DFT results

We ran r2SCAN+rVV10 on the HgPt₃Th (001) surface [I4/mmm] and found that its vacuum work function is 4.52 eV.
When STF-type SiO2 at 320 K and 2 bar (5% Cl2 in N2) is calculated with VASP (rev-vdW-DF2), the selectivity α is 177.